{"formula": "tetragonal LaMgPtGe2", "sg": "I-4m2", "xc": "PET-OMat-S (machine-learned potential)", "average volume per atom [Å³ per atom]": 20.4}
{"formula": "rhombohedral ordered In0.6Ga0.4N", "sg": "R3m", "xc": "PET-OMAD-S (machine-learned potential)", "average volume per atom [Å³ per atom]": 13.9}
{"formula": "rhombohedral Pd2CuSn4", "sg": "R-3m", "case": "at a pressure of 2 GPa", "xc": "DFT (r2SCAN)", "average volume per atom [Å³ per atom]": 20.4}
{"formula": "cubic SiN2", "sg": "Pa-3", "xc": "WC", "average volume per atom [Å³ per atom]": 7.4}
{"formula": "tetragonal SrHfCoAs2", "sg": "I-4m2", "xc": "PET-OMat-S (machine-learned potential)", "average volume per atom [Å³ per atom]": 21.7}
{"formula": "tetragonal ordered Mg0.5Cd0.5GeAs2", "sg": "I-4", "case": "at a pressure of 1 GPa", "xc": "PET-OMat-S (machine-learned potential)", "average volume per atom [Å³ per atom]": 25.5}
{"formula": "orthorhombic ScTaIr2", "sg": "Cmmm", "xc": "optB88-vdW", "average volume per atom [Å³ per atom]": 16.5}
{"formula": "tetragonal AlGaSe5", "sg": "I-4", "case": "at a pressure of 0.5 GPa", "xc": "MS0", "average volume per atom [Å³ per atom]": 25.2}
{"formula": "trigonal ordered Rb0.5K0.5S0.5Se0.5", "sg": "P3m1", "xc": "DFT (r2SCAN)", "average volume per atom [Å³ per atom]": 34.9}
{"formula": "monoclinic LuScAu2O6", "sg": "P2/m", "xc": "r²SCAN+SOC", "average volume per atom [Å³ per atom]": 13.4}
{"formula": "ZrCu2Sn2", "sg": "I4/mmm", "xc": "DFT (PBEsol)", "average volume per atom [Å³ per atom]": 18.5}
{"formula": "orthorhombic Ni5Sb", "sg": "Cmmm", "xc": "DFT (PBEsol)", "average volume per atom [Å³ per atom]": 11.7}
{"formula": "tetragonal AlB3N4", "sg": "P-4m2", "case": "+3% uniaxial deformation along [110]", "xc": "GFN1-xTB (tight binding)", "average volume per atom [Å³ per atom]": 7.3}
{"formula": "Gd2Ru3Pt", "sg": "R-3m", "xc": "hybrid DFT (HSE06)", "average volume per atom [Å³ per atom]": 18.0}
{"formula": "trigonal Ga3Al3P2Sb4", "sg": "P3m1", "case": "-1.5% uniaxial deformation along [11-20]", "xc": "DFT (r2SCAN)", "average volume per atom [Å³ per atom]": 25.9}
{"formula": "orthorhombic TiWCoCu", "sg": "Pmmm", "case": "+1% uniaxial deformation along [001]", "xc": "HISS", "average volume per atom [Å³ per atom]": 13.1}